DFT results

Q: What does r2SCAN+rVV10 give for initially bare Si0.5Ge0.5(100), with buckled dimers (p(2×2)), after adsorbing 3.3 Br per nm² (1.23 nm² cell) (remark: one random arrangement of the alloy; this method missed its lab check on level shifts)?
A: The shift of the vacuum level from the unmodified surface (against the potential deep in the slab) is 0.54 eV.

Q: What does rev-vdW-DF2//r2SCAN+rVV10 give for bromine-modified amorphous HfO$_2$ in which 5.0 out of 6.7 OH per nm² have been substituted by Br (1.20 nm² cell) (remark: a rebuilt layer, which a real surface needn't reach; one patch of a glass that a learned potential made)?
A: The shift of the vacuum level from the unmodified surface (against the potential deep in the slab) is 1.86 eV.

Task: estimate the HSE06//r2SCAN+rVV10 result for the reconstructed clean β-Ga$_2$O$_3$(010) surface after replacement of 7.3 O atoms per nm² with 2 Cl each (1.37 nm² cell) (remark: a rebuilt layer, which a real surface needn't reach).
Answer: shift of the vacuum level from the unmodified surface (against the potential deep in the slab) 0.61 eV

Task: estimate the RPBE//r2SCAN+rVV10 result for anatase TiO$_2$(001) with 4.7 terminal OH nm⁻², after F substitution of 4.7 OH nm⁻² (1.28 nm² cell).
Answer: shift of the vacuum level from the unmodified surface (against the potential deep in the slab) 0.91 eV

Task: estimate the HSE06//r2SCAN+rVV10 result for initially bare AlN(10$\bar{1}$0), after replacing 4.3 N per nm² by 3 F each (0.93 nm² cell) (remark: a rebuilt layer, which a real surface needn't reach).
Answer: shift of the vacuum level from the unmodified surface (against the potential deep in the slab) 2.35 eV

Q: What does HSE06//r2SCAN+rVV10 give for a-Al$_2$O$_3$ with surface OH (rearranged structure) after OH → Br exchange at 0.9 sites/nm² (1.11 nm² cell) (remark: one patch of a glass that a learned potential made)?
A: The shift of the vacuum level from the unmodified surface (against the potential deep in the slab) is 0.35 eV.

Task: estimate the r2SCAN+rVV10 result for the clean p(2×2)-reconstructed Ge(100) surface with asymmetric (buckled) dimers after uptake of 9.4 O atoms/nm² (1.28 nm² cell) (remark: a rebuilt layer, which a real surface needn't reach; this method missed its lab check on level shifts).
Answer: shift of the vacuum level from the unmodified surface (against the potential deep in the slab) 0.65 eV

Q: What does RPBE//r2SCAN+rVV10 give for the rearranged hydroxylated hexagonal La$_2$O$_3$(0001) surface with OH groups, after substitution of F for 7.5 OH per nm² (1.20 nm² cell)?
A: The shift of the vacuum level from the unmodified surface (against the potential deep in the slab) is 1.03 eV.

Q: What does r2SCAN+rVV10 give for initially bare wurtzite ZnO(10$\bar{1}$0) with 1.5 O per 100 Å² each replaced by 2 Cl (1.34 nm² cell)?
A: The shift of the vacuum level from the unmodified surface (against the potential deep in the slab) is 0.53 eV.

Q: What does RPBE//r2SCAN+rVV10 give for a rearranged form of α-cristobalite SiO2(101) with NH2, after replacing 4.9 NH2 per nm² by Cl (1.63 nm² cell) (remark: the surface is metastable, as it has a lower form)?
A: The shift of the vacuum level from the unmodified surface (against the potential deep in the slab) is 2.07 eV.

Task: estimate the RPBE//r2SCAN+rVV10 result for the reconstructed clean β-Si$_3$N$_4$(0001) surface after replacement of 0.7 N atoms per nm² with 3 Cl each (1.50 nm² cell) (remark: a rebuilt layer, which a real surface needn't reach).
Answer: shift of the vacuum level from the unmodified surface (against the potential deep in the slab) 0.18 eV

Q: What does HSE06//r2SCAN+rVV10 give for Si(110):H with one H on every top-layer Si atom, plus 1.6 adsorbed H per nm² (1.25 nm² cell) (remark: a rebuilt layer, which a real surface needn't reach; r2SCAN+rVV10 missed its lab check on level shifts)?
A: The shift of the vacuum level from the unmodified surface (against the potential deep in the slab) is 0.06 eV.

Q: What does HSE06//r2SCAN+rVV10 give for initially clean monoclinic ZrO$_2$($\bar{1}$11) with 10.5 × 10¹⁴ O atoms per cm² replaced, each by 2 F atoms (1.33 nm² cell) (remark: a rebuilt layer, which a real surface needn't reach)?
A: The shift of the vacuum level from the unmodified surface (against the potential deep in the slab) is 2.18 eV.

Q: What does r2SCAN+rVV10 give for initially bare bixbyite In2O3(111), after adsorbing 5.1 HBr per nm² (1.78 nm² cell) (remark: a rebuilt layer, which a real surface needn't reach)?
A: The shift of the vacuum level from the unmodified surface (against the potential deep in the slab) is 1.18 eV.

Task: estimate the rev-vdW-DF2//r2SCAN+rVV10 result for initially bare rutile SnO2(110), after replacing 1.6 O per nm² by 2 Cl each (1.29 nm² cell) (remark: sensitive to the slab's thickness).
Answer: shift of the vacuum level from the unmodified surface (against the potential deep in the slab) 0.27 eV

Task: estimate the rev-vdW-DF2//r2SCAN+rVV10 result for HF/GaN(10$\bar{1}$0) (2.0 molecules nm⁻² adsorbed on the clean surface) (0.99 nm² cell).
Answer: shift of the vacuum level from the unmodified surface (against the potential deep in the slab) 0.73 eV